Calculated properties

| Formula | Symmetry | Case | Functional | Remark | Formation energy [eV] |
|---|---|---|---|---|---|
| Sc2CoSi2 | P4/mbm | neutral vacant Si site (Va_{Si}), 30-atom supercell, referenced to the pure elements | r²SCAN | - | 3.39 |
| SrPdAu4 | P-6m2 | neutral Pd-on-Au antisite (Pd_{Au}) (8-fold site), 36-atom supercell, referenced to the pure elements | PET-OMat-S (machine-learned potential) | - | -0.17 |
| Ti4VCrN6 | C2/m | neutral Cr-on-Ti antisite (Cr_{Ti}) (site 2 of 2), 24-atom supercell, referenced to the pure elements | SevenNet-0 (machine-learned potential) | - | 2.17 |
| BeCu2Cl4 | I-42m | neutral vacant Be site (Va_{Be}), 35-atom supercell, referenced to the pure elements | r²SCAN | - | 3.03 |
| HgZn5Se6 | P1 | neutral vacant Zn site (Va_{Zn}) (site 1 of 5), 24-atom supercell, referenced to the pure elements | GGA-PBEsol | - | 3.01 |
| Ca3Ga4Al2 | C2/m | neutral Al-on-Ca antisite (Al_{Ca}) (13-fold site), 27-atom supercell, referenced to the pure elements | GGA-PBEsol | - | 1.74 |
| monoclinic tungsten diphosphide | - | neutral P-on-W antisite (P_{W}), 36-atom cell, P-rich growth conditions | GGA-PBEsol | - | 1.77 |
| Nb6C3N | R3 | neutral vacant Nb site (Va_{Nb}) (site 1 of 2), 40-atom supercell, referenced to the pure elements | MS-PBEl | doubtful: it includes the strain energy of another functional's geometry | 4.31 |
| MnFe6Ga | P-6m2 | neutral vacant Fe site (Va_{Fe}) (site 2 of 2), 24-atom supercell, referenced to the pure elements | GGA-PBEsol | doubtful | 2.02 |
| Cd7ZnSe8 | Cm | neutral Se vacancy (site 2 of 8), 32-atom cell, from the pure elements | HSE | - | 3.07 |
| Y5Sb3 | P63/mcm | neutral vacant Sb site (Va_{Sb}), 32-atom cell, Sb-rich growth conditions | r²SCAN | - | 4.40 |
| In4Sn5 | I4/mmm | neutral vacant Sn site (Va_{Sn}) (next to 6 In and 6 Sn), 27-atom cell, In-rich growth conditions | HSE | doubtful: it includes the strain energy of another functional's geometry | 0.37 |
| MnRhCoZn | F-43m | neutral Co-on-Zn antisite, 32-atom cell, from the pure elements | r²SCAN | - | 0.18 |
| MgZr3 | P4/mmm | neutral vacant Zr site (Va_{Zr}) (next to 12 Zr), 36-atom cell, Mg-rich growth conditions | mBEEF | doubtful: it includes the strain energy of another functional's geometry | 2.70 |
| Pb2HfTiO6 | Cm | neutral O vacancy (site 1 of 4), 30-atom cell, from the pure elements | HSE | doubtful: it includes the strain energy of another functional's geometry | 4.65 |
| K2CdPbO4 | P2/m | neutral vacant K site (Va_{K}) (site 2 of 2), 32-atom supercell, referenced to the pure elements | GGA-PBEsol | - | 3.08 |
| ZrNbTi6Si8 | P2/m | neutral vacant Ti site (Va_{Ti}) (site 1 of 4), 32-atom supercell, referenced to the pure elements | PET-OMat-S (machine-learned potential) | - | 2.04 |
| Ti4PdS8 | I-4m2 | neutral Pd-on-Ti antisite, 26-atom cell, from the pure elements | optB88-vdW | doubtful: it includes the strain energy of another functional's geometry | 3.58 |
| Li3TaO4 (trilithium tantalate) | P2/c | neutral vacant Li site (Va_{Li}) (site 6 of 6), 48-atom supercell, referenced to the pure elements | SCAN | doubtful: it includes the strain energy of another functional's geometry | 5.49 |
| La2PdCu3As4 | P-4m2 | neutral interstitial O (O_{i}), 30-atom supercell, referenced to the pure elements | GGA-PBEsol | - | -1.87 |
| ScIn2AlO6 | R3 | neutral Al-on-In antisite (Al_{In}) (site 2 of 2), 40-atom supercell, referenced to the pure elements | DFT-LDA | doubtful: it includes the strain energy of another functional's geometry | -2.99 |
| RhPt2Cu8 | C2/m | neutral Cu vacancy (site 1 of 4), 33-atom cell, from the pure elements | r²SCAN | - | 1.33 |
| Sr8In2P | P-1 | neutral Sr vacancy (6-fold site), 33-atom cell, from the pure elements | PET-OMAD-S (machine-learned potential) | - | 1.13 |
| MoPd9Ag2 | P4/mmm | neutral interstitial O (O_{i}), 24-atom supercell, referenced to the pure elements | optB88-vdW | doubtful: it includes the strain energy of another functional's geometry | -0.05 |
| ZrTi2SnS8 | P3m1 | neutral Ti vacancy (site 2 of 2), 36-atom cell, from the pure elements | GAM | doubtful: it includes the strain energy of another functional's geometry | 2.73 |
| CrCdO6I | P312 | neutral Cr self-interstitial (Cr_{i}), 27-atom supercell, referenced to the pure elements | DFT-LDA | not the ground state; doubtful: it includes the strain energy of another functional's geometry | -5.94 |
| CsLiTeCl6 | P312 | neutral Cs interstitial, 27-atom cell, from the pure elements | HSE | doubtful: it includes the strain energy of another functional's geometry | -1.01 |
| RuOsTe4 | P2/m | neutral vacant Ru site (Va_{Ru}), 24-atom supercell, referenced to the pure elements | GGA-PBEsol | - | 1.95 |
| AgCu2I4 | I-4 | neutral vacant Ag site (Va_{Ag}), 35-atom supercell, referenced to the pure elements | AM05 | doubtful: it includes the strain energy of another functional's geometry | 0.74 |
| Rb2Li2ZrTe4 | C2 | neutral vacant Rb site (Va_{Rb}), 36-atom supercell, referenced to the pure elements | r²SCAN | - | 3.30 |
| ZnIn2Se4 | P-42m | neutral Se vacancy, 28-atom cell, from the pure elements | GGA-PBEsol | - | 1.98 |
| Ti3Ta3C4Si2 | P-3m1 | neutral vacant Si site (Va_{Si}), 48-atom supercell, referenced to the pure elements | r²SCAN | - | 1.77 |